At the r2SCAN+D4 level, tellurium dioxide in P-42_1m shows a calculated band gap of a free layer of 4.53 eV.

According to rev-vdW-DF2, dibarium nitride in R-3m has a calculated band gap of a free layer of 0.00 eV.

According to rev-vdW-DF2, SbSiSe3 in R-3 has a calculated band gap of a free layer of 1.14 eV.

At the r2SCAN+rVV10 level, BeHF in Cmcm shows a calculated band gap of a free layer of 7.08 eV.

At the vdW-DF-cx level, 2H-lead iodide shows a calculated band gap of a free layer of 2.57 eV.

According to r2SCAN+D4, molybdenum sulfide selenide in R-3m has a calculated band gap of a free layer of 1.63 eV.

At the r2SCAN+rVV10 level, lithium metaborate in Aem2 shows a calculated band gap of a free layer of 5.82 eV.

At the optB86b-vdW level, Pb2SnIF5 in P4mm shows a calculated band gap of a free layer of 2.68 eV.

According to PBE, Th2AsI2 in R-3m has a calculated band gap of a free layer of 0.00 eV.

At the r2SCAN+rVV10 level, nickel bromide in R-3m shows a calculated band gap of a free layer of 1.82 eV.

At the rev-vdW-DF2 level, rhombohedral Sb2Te3 in R-3m shows a calculated band gap of a free layer of 0.72 eV.

According to r2SCAN+rVV10, Cd2P2Se6 in R-3 has a calculated band gap of a free layer of 1.86 eV.

According to r2SCAN+rVV10, 1T-hafnium ditelluride has a calculated band gap of a free layer of 0.00 eV.

At the rev-vdW-DF2 level, TlBiSeI2 in P2_1/m shows a calculated band gap of a free layer of 1.35 eV.

According to r2SCAN+rVV10, CuNb4C2S4 in P3m1 has a calculated band gap of a free layer of 0.00 eV.

According to r2SCAN+rVV10, monoclinic silicon arsenide has a calculated band gap of a free layer of 2.02 eV.

At the vdW-DF-cx level, CsRbO in C2/m shows a calculated band gap of a free layer of 0.24 eV.